First-principles data

| crystal | system | method | remark | tail tilt ⟨θ⟩ from the surface normal [°] |
|---|---|---|---|---|
| bare α-Al2O3(0001) | ordered monolayer of the carboxylic acid C5H10O2 (R-COOH → RCOO* + H*, R = butyl, H* on a surface anion), 3.41 molecules per nm², 2 per cell | rev-vdW-DF2 | this kind of calculation missed its lab check; such tilts were far too large | 62 |
| clean wurtzite ZnO(10-10) | ordered monolayer of the carboxylic acid C12H22O2 (R-COOH → RCOO* + H*, R = undec-10-enyl, H* on a surface anion), molecules packed at 4.47 per nm², 3 to a cell | rev-vdW-DF2 | this kind of calculation missed its lab check; such tilts were far too large | 35.3 |
| bare tetragonal SrTiO3(001), TiO2-ended | ordered monolayer of the amine C8H19N (R-NH2 → RNH2*, R = octyl), molecules packed at 4.95 per nm², 3 to a cell | rev-vdW-DF2 | this kind of calculation missed its lab check; such tilts were far too large | 29 |
| bare (111)-oriented rhodium surface | ordered monolayer of the carboxylic acid C7H5F9O2 (R-COOH → RCOO* + ½ H2, R = 1H,1H,2H,2H-perfluorohexyl), molecules packed at 3.22 per nm², 2 to a cell | rev-vdW-DF2 | this kind of calculation missed its lab check; such tilts were far too large | 42.5 |
| bare rutile SnO2(110) | ordered monolayer of the carboxylic acid C12H25NO2 (R-COOH → RCOO* + H*, R = 11-aminoundecyl, H* on a surface anion), 4.66 molecules per nm², 2 per cell | rev-vdW-DF2 | this kind of calculation missed its lab check; sensitive to the slab's thickness; such tilts were far too large; not every molecule is bonded to the surface; protons moved, so the layer isn't quite the equation's product | 38.5 |
| bare (0001)-oriented rhenium surface | ordered monolayer of the carboxylic acid C7H6O2 (R-COOH → RCOO* + ½ H2, R = phenyl), molecules packed at 3.81 per nm², 2 to a cell | rev-vdW-DF2 | this kind of calculation missed its lab check; such tilts were far too large; a ring has leant over, and binds through its carbons | 40.5 |
| bare (111)-oriented silver surface | ordered monolayer of the carboxylic acid C12H25NO2 (R-COOH → RCOO* + ½ H2, R = 11-aminoundecyl), molecules packed at 5.56 per nm², 2 to a cell | rev-vdW-DF2 | this kind of calculation missed its lab check; such tilts were far too large | 27 |
| pristine (0001) surface of hexagonal La2O3 | ordered monolayer of the thiol C12H26S (R-SH → RS* + H*, R = dodecyl, H* on a surface anion), molecules packed at 4.99 per nm², 2 to a cell | rev-vdW-DF2 | this kind of calculation missed its lab check; such tilts were far too large; includes a rearrangement of the surface | 20 |
| bare WC(0001), ending in W | ordered monolayer of the carboxylic acid C13H26O2 (R-COOH → RCOO* + ½ H2, R = dodecyl), molecules packed at 3.9 per nm², 2 to a cell | rev-vdW-DF2 | this kind of calculation missed its lab check; such tilts were far too large; a carboxylate has bent over, and binds through its carbon too | 46 |
| bare (111)-oriented aluminum surface | ordered monolayer of the alkyne C8H6 (R-C≡CH → RCC* + ½ H2, R = phenyl), molecules packed at 4.84 per nm², 2 to a cell | rev-vdW-DF2 | this kind of calculation missed its lab check; such tilts were far too large | 7 |
| bare (0001) surface of θ-TaN ending in an Ta layer | ordered monolayer of the carboxylic acid C13H26O2 (R-COOH → RCOO* + ½ H2, R = dodecyl), molecules packed at 3.84 per nm², 2 to a cell | rev-vdW-DF2 | this kind of calculation missed its lab check; such tilts were far too large; a carboxylate has bent over, and binds through its carbon too | 47 |
| bare Ti(0001) | ordered monolayer of the thiol C6H6S (R-SH → RS* + ½ H2, R = phenyl), 4.49 molecules per nm², 2 per cell | rev-vdW-DF2 | this kind of calculation missed its lab check; r2SCAN+rVV10's magnetism here may be an artefact; such tilts were far too large; a ring has leant over, and binds through its carbons; without spin, though the layer may be magnetic | 48.5 |
| bare (110)-oriented molybdenum surface | ordered monolayer of the thiol C7H8S (R-SH → RS* + ½ H2, R = benzyl), molecules packed at 4.09 per nm², 2 to a cell | rev-vdW-DF2 | this kind of calculation missed its lab check; such tilts were far too large | 47 |